Calculated properties

Compound  Symmetry  System  Method  Remark  Result
bare monoclinic HfO2(001)  -  surface Hf atom (bonded to 5 O, and to S of the adsorbate; 0.8 Å below the adsorbate-free surface's top heavy atom) beside intact adsorbed EtSH, coverage 0.95 per nm²  r2SCAN on r2SCAN+rVV10 geometries  the surface is metastable, as it has a lower form; at best metastable, as a reacted form is lower  Bader charge of Hf (ground state) 2.57 e; Bader charge of Hf (with the core hole, counting its charge) 2.66 e
Si(001)-(2×1) with no spectator adsorbates around the reaction site  -  reaction F* + H* → HF(g) (recombinative desorption) at neighbouring atoms of two dimers in one row (Ge-F and Ge-H), 2.36 nm² cell  HSE06-D3(BJ)//r2SCAN+rVV10  not checked against measurements; a state with two lone dangling bonds may have a lower, spin-polarized form  reaction energy (to the separated products) 1.30 eV; reaction energy (to the adsorbed products, before desorption) 1.02 eV; desorption energy of the gaseous product 0.28 eV
YAl₃N₄  Cm  Mo substituting for Y (MoY), an ordered alloy, with the pure elements as reservoirs  HSE  a hybrid suits this metal reservoir poorly; not checked against measurements  formation energy with Fermi level at valence band top (charge -1) 6.89 eV
gas-phase dissociative ionization e⁻ + TMCTS → C4H15O4Si4⁺ (SMILES C[Si]1O[SiH](C)O[SiH](C)O[SiH](C)O1) + H + 2 e⁻  -  parent molecule: 2,4,6,8-tetramethylcyclotetrasiloxane  r2SCAN-D4//ωB97X-D3(BJ)  not checked against measurements  thermochemical threshold energy at 0 K 9.72 eV
amorphous SiO₂ with 4.1 OH groups/nm²  -  surface Si atom (bonded to 3 O, and to C of the adsorbate; 1.2 Å below the adsorbate-free surface's top heavy atom) beside reacted C2H2 (inserted into a surface Si-O bond), coverage 0.69 per nm²  r2SCAN ΔSCF on r2SCAN+rVV10 geometries  its lab check passed, but had no case like this; one small patch, and a learned potential made the glass; the surface is metastable, as it has a lower form; other products may be lower  core-level Si 2p3/2 binding energy (from the vacuum level of the adsorbate-free surface, calibrated to one measured line) 108.31 eV; core-level Si 2p3/2 binding-energy shift (relative to the substrate's own line) -0.55 eV; initial-state part of the Si 2p3/2 shift (relative to the substrate's own line) -0.54 eV; final-state (screening) part of the Si 2p3/2 shift (relative to the substrate's own line) -0.01 eV
amorphous InGaZnO₄ with a low mass density of 5.24 g cm⁻³  -  O atom (bonded to 2 In and 1 Zn; 3.51 Å from the defect) at an O vacancy holding one H (charge +1; as H on metal; the missing O was bonded to 1 In, 1 Ga and 1 Zn; nearest metals Ga at 1.5 Å, Zn at 2.4 Å, In at 3.3 Å, Zn at 3.4 Å and Zn at 3.4 Å)  LAK on r2SCAN geometries  such values missed their lab check; a learned potential made the glass  quadrupole coupling C_Q of ¹⁷O 3.37 MHz
single water molecule incorporated molecularly or as two hydroxyl groups in amorphous indium gallium zinc oxide (In:Ga:Zn = 2:1:3)  -  at a site beside a void where it rests at charge 0 as two hydroxyls, with O bonded to Zn at 2.03 Å, Zn at 2.23 Å, In at 2.27 Å, and O bonded to Ga at 1.89 Å, Zn at 1.99 Å, Zn at 2.20 Å, Fermi level at the conduction band minimum, against water vapour  HISS  a learned potential made the glass; not checked against measurements, and a related check on crystals missed; without dispersion; one site in one model; includes a lasting rearrangement of the glass  formation energy (charge 0) -1.70 eV
polar orthorhombic (Pca21) HfO₂ with Ce on 6.25% of the cation sites  -  (001) film at +3% biaxial strain, one quasi-random Hf30Ce2O64 cell  r2SCAN+rVV10  -  mean Bader charge of Ce 2.42 e; mean Bader charge of Hf 2.74 e; mean Bader charge of O -1.36 e
WC-type NbN  -  r2SCAN structure  LAK + Boltzmann transport with a constant mean free path  the same calculation in r2SCAN missed its lab check  ordinary weak-field Hall coefficient at 295 K (negative if electron-like) (field along a) 85.4 ×10⁻¹⁰ m³/C; ordinary weak-field Hall coefficient at 295 K (negative if electron-like) (field along c) 63.4 ×10⁻¹⁰ m³/C; ordinary weak-field Hall coefficient at 295 K (negative if electron-like) (averaged over directions) 78.0 ×10⁻¹⁰ m³/C
bare Ru(0001) surface  -  reaction [C5H6O2]H* + Hf(NMe2)4 → [C5H6O2]Hf(NMe2)3* + HNMe2 (Hf(NMe2)4 = tetrakis(dimethylamido)hafnium) at a full inhibitor layer of acetylacetone (enol) (bound by Hacac → C5H7O2* + ½ H2; 2.5 per nm²), less one molecule per cell,, 1.57 nm² cell  optB88-vdW//r2SCAN+rVV10  not checked against measurements; a higher saddle may lie on the way; an unconfirmed saddle  transition-state energy (relative to the separated reactants) -0.90 eV; activation barrier (from the adsorbed state) 0.20 eV
bare Cu(111) surface  -  reaction RuO4 → RuO3* + O* at a full inhibitor layer of trichloro(propyl)silane (bound by Si(nPr)Cl3 → SiC3H7Cl2* + Cl*; 2.0 per nm²), less one molecule per cell,, 1.48 nm² cell  r2SCAN+rVV10  the inhibitors move aside, over an unknown barrier  reacting Ru-O distance at the transition state 2.59 Å; reacting Ru-Cu distance at the transition state 2.61 Å; reacting O-Cu distance at the transition state 1.87 Å
zincblende InP  F4̄3m  Snᵢ migration, path: the lowest for long-range travel, charge +2  r²SCAN  -  migration barrier 0.94 eV
amorphous In-Ga-Zn oxide (In:Ga:Zn = 5:1:6)  -  O atom (bonded to 3 In; to 4 In without the defect; 3.22 Å from the defect) at an O vacancy holding one H (charge +1; as H on metal; the missing O was bonded to 1 In, 1 Ga and 1 Zn; nearest metals Ga at 1.8 Å, Zn at 2.0 Å, In at 2.5 Å, Zn at 3.3 Å and In at 3.8 Å)  r²SCAN  such values missed their lab check; a learned potential made the glass  quadrupole coupling C_Q of ¹⁷O 4.16 MHz; field-gradient asymmetry η 0.28
a-Al₂O₃ on bixbyite-type In₂O₃(001)  -  O atom (bonded to 2 Al at 1.93 to 1.98 Å and 2 In at 2.14 to 2.17 Å; at the interface) in a stack  PBEsol ΔSCF on HSE06 geometries  atoms' shifts narrowly missed their lab check; one small model of the interface  core-level O 1s binding-energy shift (relative to the mean line inside the bixbyite In2O3) 0.63 eV; initial-state part of the O 1s shift (relative to the mean line inside the bixbyite In2O3) -0.01 eV; final-state (screening) part of the O 1s shift (relative to the mean line inside the bixbyite In2O3) 0.64 eV
monoclinic (P21/c) Hf₀.₅Zr₀.₅O₂ with Al on 3.12% and Ga on 3.12% of cation sites and compensating vacancies on 1.56% of O sites  -  stress-free, one quasi-random Hf15Zr15AlGaO63 cell  LDA  not checked against measurements  mean optical permittivity 5.05
the gas-phase dissociative electron attachment e⁻ + AlMe2(OH2) → AlMe(OH2)⁻ (as loosely held pieces) + CH3  -  -  CCSD(T)//ωB97X-D3(BJ)  not checked against measurements  thermochemical threshold energy at 0 K 2.05 eV